weberite-type Tb3NbO7, (011)-oriented surface | G₀W₀@r²SCAN, with the vacuum from r²SCAN (remark: 4f levels left out) | electron affinity χ of the lowest-energy surface from G_0W_0: 2.63 eV | E_vac − E_VBM (G0W0, lowest-energy surface): 7.48 eV